r2SCAN-D4//ωB97X-D3(BJ) predicts that the gas-phase RuF5···SiH2Cl2 adduct formed prior to ligand exchange to RuClF4 and SiH2ClF (quartet) (remark: not checked against measurements) has an enthalpy at 298 K relative to the separated reactants of -88.1 kJ/mol. r2SCAN-D4//ωB97X-D3(BJ) gives the reactant complex of the gas-phase ligand exchange Al(C2H5)3 + SiH2Cl2 → Al(C2H5)2Cl + SiH2ClCH2CH3 (singlet) (remark: not checked against measurements) an enthalpy at 298 K relative to the separated reactants of -24.5 kJ/mol. ωB97M-V//ωB97X-D3(BJ) gives the reactant complex of the gas-phase reaction Si(CH3)3(NHSi(CH3)3) + Si(OH)2(OSiH3)2 → Si(CH3)3(OSi(OH)(OSiH3)2) + Si(CH3)3(NH2) (singlet; second reactant: a molecular model of a geminal silanol; surface modeled: silica) (remark: not checked against measurements) an enthalpy at 298 K relative to the separated reactants of -40.7 kJ/mol. r2SCAN-D4//ωB97X-D3(BJ) gives the product complex of the gas-phase ligand exchange Ru(Me-amd)2(CO)2 + Si2H6 → RuH(Me-amd)(CO)2 + CH3NC(CH3)N(CH3)SiH2SiH3 (singlet; Me-amd: N,N'-dimethylacetamidinate) (remark: not checked against measurements) an enthalpy at 298 K relative to the separated reactants of -58.2 kJ/mol. r2SCAN-D4//ωB97X-D3(BJ) gives the reactant complex for gas-phase abstraction from WOF4 by atomic hydrogen to give WOF3 and HF (doublet) (remark: not checked against measurements; strong spin-orbit coupling is left out) an enthalpy at 298 K relative to the separated reactants of 0.6 kJ/mol. PW6B95-D3(BJ)//ωB97X-D3(BJ) predicts that the product complex of the gas-phase ligand exchange Pt(CH3)2(cod) + BH3 → PtH(CH3)(cod) + BH2CH3 (singlet; cod: 1,5-cyclooctadiene) (remark: not checked against measurements) has an enthalpy at 298 K relative to the separated reactants of -138.5 kJ/mol. PBE0-D3(BJ)//ωB97X-D3(BJ) predicts that the product complex of the gas-phase protolysis Rh(C2H4)2(acac) + CH3OH → Rh(C2H4)2(CH3O) + Hacac (singlet; Hacac: acetylacetone (enol), acac: acetylacetonate) (remark: not checked against measurements) has an enthalpy at 298 K relative to the separated reactants of 55.0 kJ/mol. PBE0-D3(BJ)//ωB97X-D3(BJ) predicts that the product complex of the gas-phase reaction Hf(CH3O)(MeCp)2(CH3) + Si(NH2)4 → Hf(NHSi(NH2)3)(CH3O)(MeCp)(CH3) + MeCpH (singlet; second reactant: a molecular model of an amino group; surface modeled: silicon nitride; MeCpH: 1-methylcyclopentadiene) (remark: not checked against measurements) has an enthalpy at 298 K relative to the separated reactants of 3.8 kJ/mol. r2SCAN-D4//ωB97X-D3(BJ) predicts that an intermediate of the proton-transfer (protolysis) reaction TaI5 + N2H4 → Ta(NH2NH)I4 + HI in the gas phase (singlet, whose only reacting bonds are the old H-N and the new Ta-N) (remark: not checked against measurements) has an enthalpy at 298 K relative to the separated reactants of -80.8 kJ/mol. r2SCAN-D4//ωB97X-D3(BJ) (ωB97X-V for some structures) predicts that the product complex of the gas-phase oxygen transfer Ru(PhEt) + N2O → RuO(PhEt) + N2 (triplet; PhEt: ethylbenzene) (remark: not checked against measurements) has an enthalpy at 298 K relative to the separated reactants of -332.3 kJ/mol. PW6B95-D3(BJ)//ωB97X-D3(BJ) predicts that the gas-phase MoO2Cl2···Al(CH3)3 adduct formed prior to ligand exchange to MoO2(CH3)Cl and Al(CH3)2Cl (singlet) (remark: not checked against measurements) has an enthalpy at 298 K relative to the separated reactants of -44.1 kJ/mol. ωB97M-V//ωB97X-D3(BJ) gives the reactant complex of the gas-phase ligand exchange Nb((CH3)3CN)(N(CH3)2)3 + BH3 → NbH((CH3)3CN)(N(CH3)2)2 + BH2N(CH3)2 (singlet) (remark: not checked against measurements) an enthalpy at 298 K relative to the separated reactants of -159.9 kJ/mol. PBE0-D3(BJ)//ωB97X-D3(BJ) gives the gas-phase MoO2F2···AlCl3 adduct formed prior to ligand exchange to MoO2ClF and AlCl2F (singlet) (remark: not checked against measurements) an enthalpy at 298 K relative to the separated reactants of -101.8 kJ/mol. ωB97M-V//ωB97X-D3(BJ) gives the post-reactive complex for GaF3 + Zn(C2H5)2 → Ga(C2H5)F2 + Zn(C2H5)F (ligand exchange, gas phase) (singlet) (remark: not checked against measurements) an enthalpy at 298 K relative to the separated reactants of -220.9 kJ/mol. r2SCAN-D4//ωB97X-D3(BJ) gives the product complex of the gas-phase ligand exchange Pt(MeCp)(CH3)3 + AlCl3 → Pt(MeCp)(CH3)2Cl + Al(CH3)Cl2 (singlet) (remark: not checked against measurements) an enthalpy at 298 K relative to the separated reactants of -58.6 kJ/mol. PBE0-D3(BJ)//ωB97X-D3(BJ) gives the reactant complex of the gas-phase ligand exchange Rh(acac)(cod) + Al(CH3)3 → Rh(CH3)(cod) + Al(acac)(CH3)2 (singlet; acac: acetylacetonate, cod: 1,5-cyclooctadiene) (remark: not checked against measurements) an enthalpy at 298 K relative to the separated reactants of -65.7 kJ/mol. PBE0-D3(BJ)//ωB97X-D3(BJ) gives an intermediate of the gas-phase silylation PtCl2(CO)2 + SiH4 → Pt(SiH3)Cl(CO)2 + HCl (singlet, whose only reacting bonds are the old Pt-Cl and the new Pt-Si) (remark: not checked against measurements) an enthalpy at 298 K relative to the separated reactants of 43.9 kJ/mol. r2SCAN-D4//ωB97X-D3(BJ) predicts that the reactant-side complex (gas-phase insertion, NbBr5 + SiH2 → Nb(SiH2Br)Br4) (singlet) (remark: not checked against measurements) has an enthalpy at 298 K relative to the separated reactants of -130.0 kJ/mol. ωB97M-V//ωB97X-D3(BJ) predicts that the gas-phase adduct of IrCl(CO)2 with SiH2Cl2 preceding oxidative addition to form IrH(SiHCl2)Cl(CO)2 (singlet) (remark: not checked against measurements) has an enthalpy at 298 K relative to the separated reactants of -73.5 kJ/mol. PBE0-D3(BJ)//ωB97X-D3(BJ) predicts that the product complex of the gas-phase reaction CoCp2 + Si(NH2)4 → Co(NHSi(NH2)3)Cp + CpH (doublet; second reactant: a molecular model of an amino group; surface modeled: silicon nitride) (remark: not checked against measurements) has an enthalpy at 298 K relative to the separated reactants of 53.1 kJ/mol. PW6B95-D3(BJ)//ωB97X-D3(BJ) gives the reactant complex for Al(CH3)3 + cyclo[OSiH2OSiH2OSiH2] → Al(OSiH2OSiH2OSiH2CH3)(CH3)2 in the gas phase (singlet; second reactant: a molecular model of a siloxane ring of three Si; surface modeled: silica) (remark: not checked against measurements) an enthalpy at 298 K relative to the separated reactants of -60.9 kJ/mol. PBE0-D3(BJ)//ωB97X-D3(BJ) gives the gas-phase NbBr5···AlH(CH3)2 adduct formed prior to ligand exchange to NbHBr4 and Al(CH3)2Br (singlet) (remark: not checked against measurements) an enthalpy at 298 K relative to the separated reactants of -36.0 kJ/mol. PW6B95-D3(BJ)//ωB97X-D3(BJ) gives the product complex of the gas-phase silylation Rh(hfac)(CO)2 + SiH4 → Rh(SiH3)(CO)2 + Hhfac (singlet; Hhfac: hexafluoroacetylacetone (enol), hfac: hexafluoroacetylacetonate) (remark: not checked against measurements) an enthalpy at 298 K relative to the separated reactants of 40.4 kJ/mol. ωB97M-V//ωB97X-D3(BJ) gives the reactant complex of the gas-phase oxidative addition RhCp + H2O → RhHCp(OH) (triplet) (remark: not checked against measurements) an enthalpy at 298 K relative to the separated reactants of -54.6 kJ/mol. ωB97M-V//ωB97X-D3(BJ) (ωB97X-V for some structures) gives the reactant complex of the gas-phase oxygen transfer Ru(C6H6) + N2O → RuO(C6H6) + N2 (triplet) (remark: not checked against measurements) an enthalpy at 298 K relative to the separated reactants of -73.4 kJ/mol. r2SCAN-D4//ωB97X-D3(BJ) gives the product complex of the gas-phase reaction MoOCl4 + Si(OCH3)(OSiH3)3 → MoO(OSi(OSiH3)3)Cl3 + CH3Cl (singlet; second reactant: a molecular model of a methoxy group; surface modeled: silica) (remark: not checked against measurements) an enthalpy at 298 K relative to the separated reactants of -75.6 kJ/mol. r2SCAN-D4//ωB97X-D3(BJ) gives the entrance-channel complex of the gas-phase MoOCl3 + BH3 → MoH(BH2O)Cl3 addition (doublet) (remark: not checked against measurements) an enthalpy at 298 K relative to the separated reactants of -104.4 kJ/mol. PBE0-D3(BJ)//ωB97X-D3(BJ) gives the gas-phase HfCl4 + SiH2Cl2 silylation product complex before separation into Hf(SiHCl2)Cl3 and HCl (singlet) (remark: not checked against measurements) an enthalpy at 298 K relative to the separated reactants of 152.4 kJ/mol. PBE0-D3(BJ)//ωB97X-D3(BJ) predicts that the pre-reactive complex in the gas-phase reaction of Mo(CO)5 with Si(OH)(NH2)3 to give MoH(OSi(NH2)3)(CO)5 (singlet; second reactant: a molecular model of a silanol on nitride; surface modeled: silicon nitride) (remark: not checked against measurements) has an enthalpy at 298 K relative to the separated reactants of -127.6 kJ/mol. r2SCAN-D4//ωB97X-D3(BJ) gives the post-reactive complex for TaBr5 + Al(C2H5)3 → Ta(C2H5)Br4 + Al(C2H5)2Br (ligand exchange, gas phase) (singlet) (remark: not checked against measurements) an enthalpy at 298 K relative to the separated reactants of -110.7 kJ/mol. PBE0-D3(BJ)//ωB97X-D3(BJ) predicts that the product complex of the gas-phase protolysis Ni(CH2CHCH2)Cp + CH3OH → Ni(CH2CHCH2)(CH3O) + CpH (singlet) (remark: not checked against measurements) has an enthalpy at 298 K relative to the separated reactants of 61.5 kJ/mol. PW6B95-D3(BJ)//ωB97X-D3(BJ) predicts that the reactant complex of the gas-phase reaction HfCpCl3 + cyclo[NHSiH2NHSiH2] → Hf(NHSiH2NHSiH2(cyclo[CHCHCHCHCH]))Cl3 (singlet; second reactant: a molecular model of a silazane ring of two Si; surface modeled: silicon nitride) (remark: not checked against measurements; a structure keeps a stray imaginary mode) has an enthalpy at 298 K relative to the separated reactants of -65.2 kJ/mol.